First-principles data

At the r²SCAN level, AlDyGe (space group No. 63) shows a shear modulus of 63.0 GPa, an elastic modulus of 153 GPa, a ν of 0.22, a mass density of 7.22 g cm⁻³, a hydrostatic bulk modulus of 89.7 GPa and a universal elastic anisotropy index of 0.33.
According to r²SCAN+rVV10, Na2SO4·8H2O (space group No. 2) has a shear modulus of 13.0 GPa, an elastic modulus of 34.3 GPa, a ν of 0.32, a mass density of 1.85 g cm⁻³, a hydrostatic bulk modulus of 31.0 GPa and a universal elastic anisotropy index of 0.15.
According to r²SCAN, Ga2InRhSc3Ge2 (space group No. 38) has a shear modulus of 65.9 GPa, an elastic modulus of 164 GPa, a ν of 0.24, a mass density of 6.51 g cm⁻³, a hydrostatic bulk modulus of 106 GPa and a universal elastic anisotropy index of 0.17.
According to r²SCAN, RuNi3La2Sb4 (space group No. 115) has a shear modulus of 43.4 GPa, an elastic modulus of 115 GPa, a ν of 0.32, a mass density of 8.38 g cm⁻³, a hydrostatic bulk modulus of 108 GPa and a universal elastic anisotropy index of 0.14.
At the r²SCAN+rVV10 level, Sr5N2S2 (space group C2/m) shows a shear modulus of 26.8 GPa, an elastic modulus of 69.1 GPa, a ν of 0.29, a mass density of 3.94 g cm⁻³, a hydrostatic bulk modulus of 52.5 GPa and a universal elastic anisotropy index of 1.2.
According to r²SCAN+rVV10, C7H7Cl2NO2S (space group No. 2) has a shear modulus of 5.5 GPa, an elastic modulus of 14.3 GPa, a ν of 0.31, a mass density of 1.77 g cm⁻³, a hydrostatic bulk modulus of 12.1 GPa and a universal elastic anisotropy index of 2.1.
According to r²SCAN, Au4Y3 (space group No. 148) has a shear modulus of 31.6 GPa, an elastic modulus of 85.4 GPa, a ν of 0.35, a mass density of 11.2 g cm⁻³, a hydrostatic bulk modulus of 96.1 GPa and a universal elastic anisotropy index of 0.04.
According to r²SCAN, Fe2VTaSb2 (space group No. 6) has a shear modulus of 76.7 GPa, an elastic modulus of 193 GPa, a ν of 0.26, a mass density of 9.70 g cm⁻³, a hydrostatic bulk modulus of 132 GPa and a universal elastic anisotropy index of 0.45.
At the r²SCAN level, MnFe5Co6 (space group Immm) shows a shear modulus of 124 GPa, an elastic modulus of 308 GPa, a ν of 0.24, a mass density of 8.27 g cm⁻³, a hydrostatic bulk modulus of 200 GPa and a universal elastic anisotropy index of 0.34.
At the r²SCAN level, Sc2GeN (space group No. 166) shows a shear modulus of 81.6 GPa, an elastic modulus of 202 GPa, a ν of 0.24, a mass density of 4.78 g cm⁻³, a hydrostatic bulk modulus of 130 GPa and a universal elastic anisotropy index of 0.33.
According to r²SCAN, V2CS (space group P63/mmc) has a shear modulus of 108 GPa, an elastic modulus of 267 GPa, a ν of 0.23, a mass density of 5.37 g cm⁻³, a hydrostatic bulk modulus of 165 GPa and a universal elastic anisotropy index of 0.22.
According to r²SCAN, Sc2Co (space group I4/mmm) has a shear modulus of 48.6 GPa, an elastic modulus of 120 GPa, a ν of 0.24, a mass density of 4.31 g cm⁻³, a hydrostatic bulk modulus of 75.4 GPa and a universal elastic anisotropy index of 0.16.
At the r²SCAN level, SrPdAu2Ge (space group Imm2) shows a shear modulus of 20.4 GPa, an elastic modulus of 56.8 GPa, a ν of 0.39, a mass density of 10.4 g cm⁻³, a hydrostatic bulk modulus of 82.4 GPa and a universal elastic anisotropy index of 0.55.
According to r²SCAN, Nb5TaC6 (space group No. 12) has a shear modulus of 217 GPa, an elastic modulus of 530 GPa, a ν of 0.22, a mass density of 8.84 g cm⁻³, a hydrostatic bulk modulus of 316 GPa and a universal elastic anisotropy index of 0.21.
At the r²SCAN+rVV10 level, C12H10Br4Hg2N4 (space group No. 2) shows a shear modulus of 5.3 GPa, an elastic modulus of 14.1 GPa, a ν of 0.32, a mass density of 3.56 g cm⁻³, a hydrostatic bulk modulus of 11.0 GPa and a universal elastic anisotropy index of 5.3.
According to r²SCAN+rVV10, MgIn2SnAs4 (space group I-42m) has a shear modulus of 26.4 GPa, an elastic modulus of 68.7 GPa, a ν of 0.30, a mass density of 5.03 g cm⁻³, a hydrostatic bulk modulus of 57.5 GPa and a universal elastic anisotropy index of 0.74.
At the r²SCAN+rVV10 level, BiAgSr (space group No. 194) shows a shear modulus of 27.0 GPa, an elastic modulus of 67.1 GPa, a ν of 0.24, a mass density of 7.58 g cm⁻³, a hydrostatic bulk modulus of 39.4 GPa and a universal elastic anisotropy index of 0.52.
At the r²SCAN level, La12Ni6Si (space group Im-3) shows a shear modulus of 8.4 GPa, an elastic modulus of 23.5 GPa, a ν of 0.40, a mass density of 6.54 g cm⁻³, a hydrostatic bulk modulus of 39.3 GPa and a universal elastic anisotropy index of 0.38.
At the r²SCAN level, Zr4Ir7Si6 (space group Im-3m) shows a shear modulus of 118 GPa, an elastic modulus of 301 GPa, a ν of 0.28, a mass density of 11.9 g cm⁻³, a hydrostatic bulk modulus of 226 GPa and a universal elastic anisotropy index of 0.13.
At the r²SCAN level, CoRb3O2 (space group No. 62) shows a shear modulus of 8.7 GPa, an elastic modulus of 23.5 GPa, a ν of 0.35, a mass density of 3.94 g cm⁻³, a hydrostatic bulk modulus of 25.4 GPa and a universal elastic anisotropy index of 0.24.
At the r²SCAN level, CuNi3Co (space group No. 160) shows a shear modulus of 93.4 GPa, an elastic modulus of 244 GPa, a ν of 0.31, a mass density of 9.28 g cm⁻³, a hydrostatic bulk modulus of 210 GPa and a universal elastic anisotropy index of 1.4.
According to r²SCAN, Ca2CoIr2 (space group Immm) has a shear modulus of 42.9 GPa, an elastic modulus of 113 GPa, a ν of 0.32, a mass density of 8.70 g cm⁻³, a hydrostatic bulk modulus of 96.9 GPa and a universal elastic anisotropy index of 0.91.
According to r²SCAN, Cr2Ba3S6 (space group No. 167) has a shear modulus of 32.9 GPa, an elastic modulus of 83.2 GPa, a ν of 0.26, a mass density of 4.48 g cm⁻³, a hydrostatic bulk modulus of 58.3 GPa and a universal elastic anisotropy index of 0.27.
At the r²SCAN level, SnGa2Ca2 (space group No. 65) shows a shear modulus of 29.0 GPa, an elastic modulus of 71.4 GPa, a ν of 0.23, a mass density of 4.72 g cm⁻³, a hydrostatic bulk modulus of 41.9 GPa and a universal elastic anisotropy index of 0.84.